First-principles data

1. CdZnTe2 in P-4m2, -1% biaxial strain in the (001) plane: GGA-PBE out-of-plane strain ε_⊥ for the (001) orientation 1.161 %
2. orthorhombic Co5 Cu3 in Fmm2, -1.5% biaxial strain in the (010) plane, other dimensions held: GGA-PBEsol D(E) averaged from about 0.2 eV below to about 0.2 eV above E_F 0.956 states/eV per atom, spin polarization near the Fermi level -66.25 %, largest local magnetic moment (spin contribution) 1.545 μB, average in-plane normal stress (+ tensile, − compressive) -7.918 GPa
3. wurtzite aluminum arsenide, on the lattice of GaAs: GGA-PBE orientationally averaged effective hole mass (harmonic average) 0.261 m_e, VRH shear modulus G 38.24 GPa, E_Hill 95.33 GPa, single-crystal elastic constant C11 118.9 GPa, single-crystal elastic constant C12 40.57 GPa; vs measured: unstrained AlAs (F-43m): shear modulus = 44 GPa, Young's modulus = 116 GPa
4. orthorhombic C5 Nb1 Ta2 Ti2 in Imm2: GGA-PBE formation enthalpy -0.78 eV per atom
5. cubic Ga1 In3 P4 in P-43m, on the lattice of In3GaAs4: GGA-PBE mean nearest-neighbour distance 2.582 Å, average P-site bond length (4 nearest neighbors) 2.635 Å
6. trigonal silicon dicarbide (SiC2) in P-3m1, +1% biaxial strain in the (0001) plane, other dimensions held: Tersoff (force field) (remark: without LO-TO splitting) highest optical phonon frequency at Γ 2649 cm-1
7. orthorhombic Au1 Pt3 in Cmmm: revPBE D(E) averaged from about 0.2 eV below to about 0.2 eV above E_F 1.147 states/eV per atom
8. trigonal I8 Pb3 Sn1 in P3m1: DFT-LDA (remark: doubtful: it includes the strain energy of another functional's geometry) formation enthalpy -0.91 eV per atom
9. HfSn3O8 in C2/m, on the lattice of HfTi3O8: GGA-PBE mean nearest-neighbour distance 2.017 Å, average Sn-site bond length (6 nearest neighbors) 2.020 Å
10. antimony trisulfide (Sb2S3), 2D slab, +1.6% uniaxial strain along a shortest lattice vector, other dimensions held: GGA-PBE mean nearest-neighbour distance 2.721 Å, vertical distance between the top and bottom atoms 6.461 Å, d_min(S–first shell) 2.673 Å, longest S–X distance (X = first-shell neighbor) 2.916 Å
11. IrMoO5 in Amm2, +1.6% biaxial strain in the (001) plane, other dimensions held: GGA-PBE D(E) averaged from about 0.2 eV below to about 0.2 eV above E_F 0.304 states/eV per atom, strain energy E_s 11.41 meV/atom, average in-plane normal stress (+ tensile, − compressive) 8.138 GPa
12. hexagonal manganese antimonide, spins alternating (0001) planes: GGA-PBEsol total magnetic moment per atom 0.00 μB/atom; vs measured: MnSb (P63/mmc): saturation moment per atom = 1.75 μB